DFT (PBEsol) gives Ga$_{3}$Al$_{2}$N$_{4}$P (space group R3m, #160) a DOS within ~0.2 eV of E$_{F}$ of 0.066 states/eV per atom.

DFT (PBEsol) gives intermetallic VPd$_{2}$Au (space group P4/mmm, #123) (+1.5% uniaxial strain along [100], other dimensions held) a DOS within ~0.2 eV of E$_{F}$ of 0.862 states/eV per atom, a mean Fermi velocity ⟨v$_{F}$⟩ of 4.171 10⁵ m/s, an energy difference ΔE with respect to the unstrained lattice of 3.411 meV/atom and a uniaxial stress (tension positive) of 4.677 GPa.

WC gives intermetallic Li$_{3}$Ga (space group Fm-3m, #225) (-2.4% biaxial strain in the (110) plane) a DOS within ~0.2 eV of E$_{F}$ of 0.388 states/eV per atom and a mean Fermi velocity ⟨v$_{F}$⟩ of 8.151 10⁵ m/s.

DFT (PBEsol) predicts that intermetallic SrAuBi (space group P-6m2, #187) has a DOS within ~0.2 eV of E$_{F}$ of 0.311 states/eV per atom and a mean Fermi velocity ⟨v$_{F}$⟩ of 4.009 10⁵ m/s.

DFT (PBEsol) predicts that HfZrNi4Al2 (space group P-6m2) has a DOS within ~0.2 eV of E$_{F}$ of 0.671 states/eV per atom, a G$_{Hill}$ of 70.91 GPa, a Hill-averaged Young's modulus of 186.2 GPa, a C$_{11}$ of 269.5 GPa, a C$_{12}$ of 121.8 GPa and a C$_{13}$ of 112.9 GPa.

HISS+SOC predicts that intermetallic Mo$_{2}$IrNi (space group I4/mmm, #139) has a DOS within ~0.2 eV of E$_{F}$ of 0.427 states/eV per atom and a mean Fermi velocity ⟨v$_{F}$⟩ of 5.334 10⁵ m/s.

TPSS gives intermetallic Y$_{3}$PdCd$_{2}$ (space group P4/mmm, #123) a DOS within ~0.2 eV of E$_{F}$ of 0.810 states/eV per atom.

DFT (PBEsol) predicts that titanium molybdenum nitride (TiMoN) (space group Pmn2$_{1}$, #31) has a DOS within ~0.2 eV of E$_{F}$ of 0.523 states/eV per atom, a G$_{Hill}$ of 145.9 GPa, a Hill-averaged Young's modulus of 370.7 GPa, an unscreened plasma energy averaged over polarisation directions of 4.325 eV, a ρ$_{0λ}$ averaged over transport directions of 11.17 10⁻¹⁶ Ω m² and a ν$_{VRH}$ of 0.271.

DFT (r2SCAN) predicts that intermetallic HfLiZn (space group P-6m2, #187) (on the lattice of HfCuZn) has a DOS within ~0.2 eV of E$_{F}$ of 0.886 states/eV per atom, a mean Fermi velocity ⟨v$_{F}$⟩ of 2.988 10⁵ m/s, an unscreened plasma energy averaged over polarisation directions of 4.347 eV, a bare in-plane plasma frequency ω$_{p}$,ab of 3.704 eV, an intraband plasma energy for polarisation parallel to the c axis of 5.408 eV and a ρ$_{0λ}$ averaged over transport directions of 9.784 10⁻¹⁶ Ω m².

DFT (LDA) gives SiS (space group Cmc21) a DOS within ~0.2 eV of E$_{F}$ of 0.038 states/eV per atom.

hybrid DFT (HSE06) gives ruthenium aluminum silicide (Ru$_{2}$AlSi$_{2}$) (space group P-3m1, #164) (on the lattice of Co2AlSi2) a DOS within ~0.2 eV of E$_{F}$ of 0.360 states/eV per atom.

DFT (LDA) predicts that 1T-PdSe$_{2}$ (space group P-3m1, #164) (+0.75% shear strain between [0001] and [1-100]) has a DOS within ~0.2 eV of E$_{F}$ of 0.414 states/eV per atom, a mean Fermi velocity ⟨v$_{F}$⟩ of 5.130 10⁵ m/s, an energy difference ΔE with respect to the unstrained lattice of 0.089 meV/atom and a shear stress σ$_{s}$ of 0.248 GPa.

r2SCAN+D3(BJ)-ATM predicts that Sc2ZrGaN (space group P4/mmm) has a DOS within ~0.2 eV of E$_{F}$ of 0.459 states/eV per atom.

AM05 gives intermetallic BaCaAu$_{2}$ (space group P4/mmm, #123) a DOS within ~0.2 eV of E$_{F}$ of 0.714 states/eV per atom.

TM gives intermetallic CoMoCu (space group P4/nmm, #129) (remark: doubtful: the cell isn't fully relaxed) a DOS within ~0.2 eV of E$_{F}$ of 0.779 states/eV per atom.

SG4 predicts that WAl (space group P-6m2) (on the lattice of TiAl) has a DOS within ~0.2 eV of E$_{F}$ of 0.631 states/eV per atom and a mean Fermi velocity ⟨v$_{F}$⟩ of 6.116 10⁵ m/s.

DFT (PBEsol) predicts that barium zirconium phosphide (BaZrP$_{2}$) (space group R-3m, #166) has a DOS within ~0.2 eV of E$_{F}$ of 0.196 states/eV per atom, a mean Fermi velocity ⟨v$_{F}$⟩ of 5.452 10⁵ m/s, a G$_{Hill}$ of 44.66 GPa, a Hill-averaged Young's modulus of 112.2 GPa, a C$_{11}$ of 123.8 GPa and a C$_{12}$ of 36.87 GPa.

DFT (PBEsol) predicts that AgAl4 (space group R-3m) (-2% uniaxial strain along [11-20]) has a DOS within ~0.2 eV of E$_{F}$ of 0.321 states/eV per atom, an energy difference ΔE with respect to the unstrained lattice of 1.548 meV/atom and a uniaxial stress (tension positive) of -1.582 GPa.

AM05 gives Sb$_{3}$Al$_{2}$AsN$_{2}$P$_{2}$ (space group Cm, #8) a DOS within ~0.2 eV of E$_{F}$ of 0.108 states/eV per atom.

r2SCAN+SOC predicts that hafnium tantalum oxide (Hf$_{3}$TaO) (space group Pm-3m, #221) (+1.5% uniaxial strain along [110]) has a DOS within ~0.2 eV of E$_{F}$ of 0.441 states/eV per atom, an energy difference ΔE with respect to the unstrained lattice of 2.810 meV/atom and a uniaxial stress (tension positive) of 3.422 GPa.

DFT (r2SCAN) gives GaGePb (space group R-3m, #166) a DOS within ~0.2 eV of E$_{F}$ of 0.300 states/eV per atom.

BEEF-vdW predicts that Cu$_{2}$GeSiAs$_{4}$ (space group I-42m, #121) has a DOS within ~0.2 eV of E$_{F}$ of 0.339 states/eV per atom.

r2SCAN+SOC predicts that InGa$_{3}$P$_{2}$Sb$_{2}$ (space group Pm, #6) (-1.5% uniaxial strain along [100]) has a DOS within ~0.2 eV of E$_{F}$ of 0.028 states/eV per atom, an energy difference ΔE with respect to the unstrained lattice of 2.255 meV/atom and a uniaxial stress (tension positive) of -1.891 GPa.

optPBE-vdW predicts that intermetallic TaAu$_{2}$ (space group P6$_{3}$/mmc, #194) (on the lattice of TaRh2) has a DOS within ~0.2 eV of E$_{F}$ of 0.575 states/eV per atom.